Simulation summary

Pr<sub>4</sub>(SeO<sub>3</sub>)<sub>2</sub>(SeO<sub>4</sub>)F<sub>6</sub> (C2/c) was studied in r2SCAN, where its conduction-band effective mass equals 2.50 m₀.

Within r2SCAN+rVV10, ZrSnS3 (P21/m) is found to have a conduction-band effective mass of 0.92 m₀.

Within r2SCAN+rVV10, C<sub>12</sub>H<sub>12</sub>CoN<sub>10</sub>O<sub>10</sub>S<sub>2</sub> (P-1) is found to have a conduction-band effective mass of 13.00 m₀.

RhRuF6 (R-3) was studied in r2SCAN, where its conduction-band effective mass equals 30.00 m₀.

CoGa<sub>2</sub>Se<sub>4</sub> (I-4) was studied in r2SCAN, where its conduction-band effective mass equals 3.00 m₀.

Within r2SCAN+rVV10, hexagonal Na3Bi (P63/mmc) is found to have a conduction-band effective mass of 0.06 m₀.

Within r2SCAN+rVV10, CsLi<sub>3</sub>Sr<sub>4</sub>Cl<sub>12</sub> (Im-3) is found to have a conduction-band effective mass of 0.43 m₀.

Within r2SCAN, CaBi<sub>2</sub>RuO<sub>6</sub> (C2) is found to have a conduction-band effective mass of 1.30 m₀.